Simulation summary

Dy3Zn3Si2Ge in P-62m
functional: HSE06
theoretical band-gap energy: 0.00 eV

Sr2YScAg4Zn4 in C2/m
functional: HISS
theoretical band-gap energy: 0.00 eV

BaPbPCl in Pmm2
functional: r2SCAN
theoretical band-gap energy: 0.00 eV

PdO2F2 in P-1
functional: TASK
theoretical band-gap energy: 1.24 eV

C4H8N2O2Se in P-1
functional: HSE06+D3
theoretical band-gap energy: 3.40 eV

C8H7BrO2Ru in P-1
functional: r²SCAN+rVV10
theoretical band-gap energy: 2.75 eV

Ag4CuIn3 in P2/m
functional: WC
theoretical band-gap energy: 0.00 eV

IrNiPd4 in Amm2
functional: TM
theoretical band-gap energy: 0.00 eV

CoFCl in P21/m, ++−− spin pattern
functional: B3PW91
theoretical band-gap energy: 3.77 eV

Ag2NiPbO4 in P2/m
functional: PBEsol
remark: not the ground state
theoretical band-gap energy: 0.00 eV

C4H4GaI3N2 in P-1
functional: HSE06+D3(BJ)
theoretical band-gap energy: 3.33 eV

MgB2Se4 in I4/m
functional: HSE06
theoretical band-gap energy: 2.20 eV

Ga3AlPAs3 in P3m1, +1% biaxial strain in the (10-10) plane
functional: HSE06
theoretical band-gap energy: 1.67 eV

P3Cl14Br in I4/m
functional: HSE12s
theoretical band-gap energy: 2.85 eV

TlHgNO3Cl2 in P63/mmc
functional: CAM-B3LYP
theoretical band-gap energy: 7.51 eV

Hf3PtSe8 in P-1, P-1 ordering
functional: r²SCAN0
theoretical band-gap energy: 1.55 eV